First-principles data

crystal & symmetry & theory & result \\
\hline
Ta2V3Ga & R-3m & DFT (r2SCAN) & color coordinate L* 81; a* coordinate in CIELAB color space -1; CIELAB b* (+ yellow, − blue) 5; chroma C* 5 \\
KNiPuS3 & Cmcm & DFT (r2SCAN) & hull distance 4 meV atom⁻¹; crystal binding energy relative to isolated atoms 4.42 eV atom⁻¹; calculated density 5.14 g/cm3; SOC-corrected formation energy -1.488 eV atom⁻¹ \\
BaLaPt2As2 & P-3m1 & DFT (r2SCAN) & intensity reflection coefficient at 450 nm 28 %; intensity reflection coefficient at 550 nm 34 %; intensity reflection coefficient at 633 nm 44 %; intensity reflection coefficient at 650 nm 45 % \\
Nb2AuIn & I4/mmm & DFT (r2SCAN) & imaginary dielectric function ε2 (interband only) at 0.5 eV 52; imaginary dielectric function ε2 (interband only) at 0.75 eV 19; imaginary dielectric function ε2 (interband only) at 1 eV 20; imaginary dielectric function ε2 (interband only) at 1.25 eV 19; imaginary dielectric function ε2 (interband only) at 1.5 eV 20; imaginary dielectric function ε2 (interband only) at 2 eV 20 \\